Simulation summary

1. Ti6Ir7Al16 (Fm-3m), Au_Ir (site 1 of 2), 1 in 7: r2SCAN meta-GGA substitution energy 0.9 eV
2. ZnIr2Se4 (I41/amd), P_Se, 1 in 16: r2SCAN meta-GGA substitution energy 0.5 eV